Calculated properties

Within optB88-vdW//r2SCAN+rVV10, tetrakis(dimethylamido)hafnium adsorbed on a full inhibitor layer of butylphosphonic acid (bound by BuPO3H2 → PC4H10O3* + ½ H2; 5.4 per nm²), less one molecule per cell, on clean tungsten (110) surface (1.48 nm² supercell) (remark: not checked against measurements; the reference layer relaxed to a lower form) is found to have a molecular ΔE_ads (negative for binding) of -0.90 eV.
(2,4-dimethylpentadienyl)(ethylcyclopentadienyl)ruthenium adsorbed on a full inhibitor layer of ethanol (bound by EtOH → C2H5O* + ½ H2; 6.7 per nm²), less one molecule per cell, on bare TiN(100) (1.78 nm² cell) was studied in optB88-vdW//r2SCAN+rVV10 (remark: not checked against measurements), where its molecular ΔE_ads (negative for binding) equals -0.91 eV.
Within optB88-vdW//r2SCAN+rVV10, bis(ethylcyclopentadienyl)ruthenium adsorbed on a full inhibitor layer of bis(dimethylamino)dimethylsilane (bound by SiMe2(NMe2)2 → SiC6H17N2* + ½ H2; 1.9 per nm²) on clean ruthenium (0001) surface (1.57 nm² supercell) (remark: not checked against measurements) is found to have a molecular ΔE_ads (negative for binding) of -0.90 eV.
MoO2Cl2 adsorbed on a full inhibitor layer of benzotriazole (bound by benzotriazole + NH2* → C6H4N3* + NH3; 3.4 per nm²), less one molecule per cell, on a-Si3N4 slab terminated by NH2 (4.3 nm⁻²) and NH (4.3 nm⁻²) (1.16 nm² supercell) was studied in r2SCAN+rVV10 (remark: not checked against measurements; one patch of a glass that a learned potential made; the slab has a lower form), where its molecular ΔE_ads (negative for binding) equals -1.20 eV.
Within HSE06-D3(BJ)//r2SCAN+rVV10, GeH4 adsorbed on methylated amorphous SiO2 with 2.8 × 10¹⁴ Si-CH3/cm² and 1.4 × 10¹⁴ OH/cm² (SiOCH model) (1.45 nm² supercell) (remark: not checked against measurements; one patch of a glass that a learned potential made; the slab may have a lower form) is found to have a molecular ΔE_ads (negative for binding) of -0.40 eV.
Aniline adsorbed on bare a-Al2O3 (1.11 nm² supercell) was studied in r2SCAN+rVV10 (remark: one patch of a glass that a learned potential made), where its molecular ΔE_ads (negative for binding) equals -1.79 eV.
MoCl5 adsorbed on a full inhibitor layer of pyridine (bound by pyridine → C5H4N* + ½ H2; 4.7 per nm²) on clean copper (111) surface (1.48 nm² supercell) was studied in r2SCAN+rVV10 (remark: not checked against measurements; the adsorbed precursor is ionized, so this holds only at about one per cell), where its molecular ΔE_ads (negative for binding) equals -2.52 eV.
Methoxo(methyl)bis(methylcyclopentadienyl)hafnium adsorbed on a full inhibitor layer of butylphosphonic acid (bound by BuPO3H2 + OH* → PC4H10O3* + H2O; 3.3 per nm²) on amorphous HfO2 with 6.7 OH per nm² (1.19 nm² cell) was studied in HSE06-D3(BJ)//r2SCAN+rVV10 (remark: not checked against measurements; one patch of a glass that a learned potential made), where its molecular ΔE_ads (negative for binding) equals -0.93 eV.